| formula | symmetry | case | theory | remark | result |
|---|---|---|---|---|---|
| HfU3N4 | Pm-3m | - | r²SCAN | doubtful | transverse speed of sound in a polycrystal 2.030 km/s; elastic Debye temperature 284.9 K |
| Cu10Sn3 | P63/m | Al substituting for Sn, 1 in 6 | optB86b-vdW | doubtful | density of states within about 0.4 eV of the Fermi level 0.227 states/eV per atom |
| CsAgO | I4/mmm | lead replacing silver (PbAg), 1 in every 12 substituted | HSE06 | - | calculated widest gap near the Fermi level 1.689 eV; calculated gap between filled and empty levels 0.975 eV; net spin moment of the cell 1 μB; largest spin moment on one atom 0.075 μB |
| Hf5Fe4Cu | P4/mmm | (110)-oriented surface, 8.7 Å thick | PBEsol | - | net moment 0.13 μB per atom |
| ZrPt2S2Se4 | Cm | free-standing 2D crystal, 1-layer-thick film | TASK | - | calculated smallest direct gap 1.572 eV |
| MgRhNiIn | F-43m | - | PBEsol | - | calculated band gap 0.00 eV |
| CaNi2Cu4 | I4/mmm | (101)-oriented surface, 7.6 Å thick | HISS | - | calculated band gap 0.00 eV |
| Ca2Au3Zn6 | P-62m | - | r²SCAN | - | volume 19.2 Å³ per atom |
| Sr4Fe3IrSi4 | P-4m2 | - | HSE06 | - | density of states within about 0.4 eV of the Fermi level 0.460 states/eV per atom |
| HfTiN | P3m1 | sulfur replacing nitrogen (SN), 1 in every 9 substituted | HSE06 | - | substitution energy 1.15 eV |
| Au3Zn | P-6m2 | - | PBEsol | - | density of states within about 0.2 eV of the Fermi level 0.306 states/eV per atom; mean Fermi velocity 9.726 10⁵ m/s; shear modulus (Hill average) 27.68 GPa; Young's modulus (Hill average) 78.39 GPa; elastic constant C11 177.2 GPa; elastic constant C12 143.3 GPa |
| In3Al2Sb5 | I-4m2 | (100) surface, 6.8 Å film | r2SCAN+D3(BJ) | - | calculated band gap 0.24 eV |
| Y2AuZn | P4/mmm | Ag substituting for Au, 1 in 8 | HSE06 | - | density of states within about 0.4 eV of the Fermi level 0.516 states/eV per atom |
| CaMg2Zn9 | C2/m | - | BEEF-vdW | doubtful: it includes the strain energy of another functional's geometry | energy of formation -0.15 eV per atom |
| OsAl | - | (110)-oriented film, approximately 11 Å thick | LDA | - | density of states within about 0.2 eV of the Fermi level 0.896 states/eV per atom |
| W7Cr6 | R-3m | (10-11)-oriented surface, 12.4 Å thick | PBEsol | - | density of states within about 0.2 eV of the Fermi level 1.037 states/eV per atom |